Calculated properties

triclinic Sn₂PbGe₂STe₄ (P1, no. 1) by DFT (PBEsol) → onset of strong absorption (10 per μm) 0.801 eV, reflectance at 589 nm 68.61 %, refractive index at 589 nm 3.912, extinction coefficient at 589 nm 5.072, refractive index at 193 nm 1.239, extinction coefficient at 193 nm 1.942
AlIn2Ga3PAs5 (R3) by DFT (PBEsol) → onset of strong absorption (10 per μm) 1.808 eV, reflectance at 589 nm 39.19 %, refractive index at 589 nm 4.258, extinction coefficient at 589 nm 0.601, refractive index at 193 nm 1.039, extinction coefficient at 193 nm 2.491
orthorhombic Rb₂Cs₂Au₈AsP₃ (C222, no. 21) by HSE06 hybrid DFT → onset of strong absorption (10 per μm) 1.982 eV, reflectance at 589 nm 38.75 %, extinction coefficient at 589 nm 0.913, refractive index at 193 nm 1.431, extinction coefficient at 193 nm 1.036
orthorhombic Cd₂GeSe₄ (Fmm2, no. 42) by DFT (PBEsol) → onset of strong absorption (10 per μm) 2.223 eV, reflectance at 589 nm 29.57 %, refractive index at 589 nm 3.351, extinction coefficient at 589 nm 0.316, refractive index at 193 nm 1.939, extinction coefficient at 193 nm 2.023
β-OsP4 (P-1) by r²SCAN+rVV10 → onset of strong absorption (10 per μm) 2.131 eV, reflectance at 589 nm 42.11 %, refractive index at 589 nm 4.654, extinction coefficient at 589 nm 0.435, refractive index at 193 nm 2.293, extinction coefficient at 193 nm 3.078
Mg2AgGaSe2S2 (Fmm2) by DFT (PBEsol) → onset of strong absorption (10 per μm) 2.758 eV, reflectance at 589 nm 23.00 %, refractive index at 589 nm 2.832, extinction coefficient at 589 nm 0.165, refractive index at 193 nm 2.375, extinction coefficient at 193 nm 1.899
rhombohedral CdSnO₃ (R-3c, no. 167) by DFT (PBEsol) → onset of strong absorption (10 per μm) 2.871 eV, reflectance at 589 nm 17.55 %, refractive index at 589 nm 2.410, extinction coefficient at 589 nm 0.253, refractive index at 193 nm 2.099, extinction coefficient at 193 nm 0.932
tetragonal AgLiCdSiSe₄ (I-4, no. 82) by optB86b-vdW → onset of strong absorption (10 per μm) 2.288 eV, reflectance at 589 nm 27.06 %, refractive index at 589 nm 3.139, extinction coefficient at 589 nm 0.290, refractive index at 193 nm 2.247, extinction coefficient at 193 nm 1.753
monoclinic Na₃AgAl₂B₂S₈ (C2, no. 5) by HSE06 hybrid DFT → onset of strong absorption (10 per μm) 4.491 eV, reflectance at 589 nm 15.77 %, refractive index at 589 nm 2.317, extinction coefficient at 589 nm 0.000, refractive index at 193 nm 3.060, extinction coefficient at 193 nm 1.428
orthorhombic Ca₂Pb₄Se₃S₃ (Pmmm, no. 47) by DFT (PBEsol) → onset of strong absorption (10 per μm) 1.904 eV, reflectance at 589 nm 41.88 %, refractive index at 589 nm 4.519, extinction coefficient at 589 nm 0.801, refractive index at 193 nm 1.034, extinction coefficient at 193 nm 2.125
monoclinic CaMgSn₂P₄O₁₆ (C2/m, no. 12) by r²SCAN0 → onset of strong absorption (10 per μm) 7.801 eV, reflectance at 589 nm 5.317 %, refractive index at 589 nm 1.599, extinction coefficient at 589 nm 0.000, refractive index at 193 nm 1.744, extinction coefficient at 193 nm 0.001
In3GaAl2P6 (C222) by r2SCAN meta-GGA → onset of strong absorption (10 per μm) 2.768 eV, reflectance at 589 nm 29.71 %, refractive index at 589 nm 3.394, extinction coefficient at 589 nm 0.093, refractive index at 193 nm 1.504, extinction coefficient at 193 nm 2.733
Ge2Mg2S3Te (Cm) by DFT (PBEsol) → onset of strong absorption (10 per μm) 1.604 eV, reflectance at 589 nm 51.63 %, refractive index at 589 nm 4.854, extinction coefficient at 589 nm 2.424, refractive index at 193 nm 1.647, extinction coefficient at 193 nm 2.118
trigonal Ba₃AsPS₈ (P3m1, no. 156) by r2SCAN meta-GGA → onset of strong absorption (10 per μm) 3.518 eV, reflectance at 589 nm 18.30 %, refractive index at 589 nm 2.495, extinction coefficient at 589 nm 0.013, refractive index at 193 nm 2.289, extinction coefficient at 193 nm 1.679
orthorhombic Ca₂Pb₄Te₃Se₃ (Pmmm, no. 47) by r2SCAN meta-GGA → onset of strong absorption (10 per μm) 1.991 eV, reflectance at 589 nm 44.58 %, refractive index at 589 nm 4.894, extinction coefficient at 589 nm 0.764, refractive index at 193 nm 0.860, extinction coefficient at 193 nm 1.873
rhombohedral Ir₄As₄Te₃Se (R3, no. 146) by DFT (PBEsol) → onset of strong absorption (10 per μm) 1.712 eV, reflectance at 589 nm 51.71 %, refractive index at 589 nm 5.732, extinction coefficient at 589 nm 1.468, refractive index at 193 nm 1.440, extinction coefficient at 193 nm 2.584
monoclinic InGaZnO₄ (Cm, no. 8) by HSE06 hybrid DFT → onset of strong absorption (10 per μm) 4.602 eV, reflectance at 589 nm 9.958 %, refractive index at 589 nm 1.922, extinction coefficient at 589 nm 0.000, refractive index at 193 nm 2.050, extinction coefficient at 193 nm 0.373
monoclinic Hg₂MgBe₂Se₃Te₂ (Cm, no. 8) by M06-2X → onset of strong absorption (10 per μm) 4.413 eV, reflectance at 589 nm 16.80 %, refractive index at 589 nm 2.389, extinction coefficient at 589 nm 0.000, refractive index at 193 nm 2.655, extinction coefficient at 193 nm 1.152
monoclinic SnSTe (P2₁/c, no. 14) by LAK → onset of strong absorption (10 per μm) 2.120 eV, reflectance at 589 nm 29.29 %, refractive index at 589 nm 3.291, extinction coefficient at 589 nm 0.451, refractive index at 193 nm 1.824, extinction coefficient at 193 nm 1.894
tetragonal Cu₂CdGeS₄ (I-42m, no. 121) by r2SCAN meta-GGA → onset of strong absorption (10 per μm) 1.916 eV, reflectance at 589 nm 28.68 %, refractive index at 589 nm 3.105, extinction coefficient at 589 nm 0.750, refractive index at 193 nm 2.128, extinction coefficient at 193 nm 1.476
Al3GaC3 (Pm) by DFT (PBEsol) (remark: doubtful: it relaxed to a cell whose proportions differ from the given one's by over 8%) → onset of strong absorption (10 per μm) 3.160 eV, reflectance at 589 nm 28.63 %, refractive index at 589 nm 3.302, extinction coefficient at 589 nm 0.017, refractive index at 193 nm 2.409, extinction coefficient at 193 nm 2.174
orthorhombic CsMgAgS₂ (Cmme, no. 67) by DFT (PBEsol) → onset of strong absorption (10 per μm) 3.275 eV, reflectance at 589 nm 18.46 %, refractive index at 589 nm 2.506, extinction coefficient at 589 nm 0.002, refractive index at 193 nm 1.736, extinction coefficient at 193 nm 1.321
Al3Ga3N5P (P1) by r2SCAN meta-GGA → onset of strong absorption (10 per μm) 4.116 eV, reflectance at 589 nm 18.85 %, refractive index at 589 nm 2.534, extinction coefficient at 589 nm 0.001, refractive index at 193 nm 2.863, extinction coefficient at 193 nm 1.476
tetragonal CsK₃Te₂Cl₈I₄ (P-4m2, no. 115) by DFT (PBEsol) → onset of strong absorption (10 per μm) 2.135 eV, reflectance at 589 nm 29.39 %, refractive index at 589 nm 3.328, extinction coefficient at 589 nm 0.349, refractive index at 193 nm 1.913, extinction coefficient at 193 nm 0.380
diamond (C) by r2SCAN meta-GGA → onset of strong absorption (10 per μm) 5.907 eV, reflectance at 589 nm 16.82 %, refractive index at 589 nm 2.391, extinction coefficient at 589 nm 0.000, refractive index at 193 nm 2.885, extinction coefficient at 193 nm 0.283 [lab value: refractive index = 2.42 (diamond, average index)]
orthorhombic LaBiO₂IBr (Imm2, no. 44) by rev-vdW-DF2 → onset of strong absorption (10 per μm) 3.097 eV, reflectance at 589 nm 23.18 %, refractive index at 589 nm 2.857, extinction coefficient at 589 nm 0.009, refractive index at 193 nm 1.680, extinction coefficient at 193 nm 1.421
monoclinic Y₄N₂STe₂ (C2/m, no. 12) by r2SCAN meta-GGA → onset of strong absorption (10 per μm) 2.764 eV, reflectance at 589 nm 24.16 %, refractive index at 589 nm 2.923, extinction coefficient at 589 nm 0.161, refractive index at 193 nm 2.031, extinction coefficient at 193 nm 1.868
ZrS (I41md) by HSE03 → onset of strong absorption (10 per μm) 0.948 eV, reflectance at 589 nm 49.21 %, refractive index at 589 nm 3.312, extinction coefficient at 589 nm 2.737, refractive index at 193 nm 2.181, extinction coefficient at 193 nm 1.765
monoclinic Cu₂AlInS₄ (C2, no. 5) by HSE06 hybrid DFT → onset of strong absorption (10 per μm) 3.373 eV, reflectance at 589 nm 19.23 %, refractive index at 589 nm 2.562, extinction coefficient at 589 nm 0.004, refractive index at 193 nm 2.887, extinction coefficient at 193 nm 1.279
orthorhombic BaSrBi₂Cu₂S₆ (Amm2, no. 38) by r2SCAN meta-GGA → onset of strong absorption (10 per μm) 2.330 eV, reflectance at 589 nm 31.55 %, refractive index at 589 nm 3.549, extinction coefficient at 589 nm 0.216, refractive index at 193 nm 1.480, extinction coefficient at 193 nm 1.972
monoclinic Cd₂Zn₄S₃Se₃ (Cm, no. 8) by DFT (PBEsol) → onset of strong absorption (10 per μm) 2.770 eV, reflectance at 589 nm 23.84 %, refractive index at 589 nm 2.877, extinction coefficient at 589 nm 0.279, refractive index at 193 nm 1.896, extinction coefficient at 193 nm 2.029
orthorhombic Li₂SiS₃ (Imm2, no. 44) by r2SCAN meta-GGA → onset of strong absorption (10 per μm) 4.750 eV, reflectance at 589 nm 14.49 %, refractive index at 589 nm 2.229, extinction coefficient at 589 nm 0.003, refractive index at 193 nm 2.383, extinction coefficient at 193 nm 1.417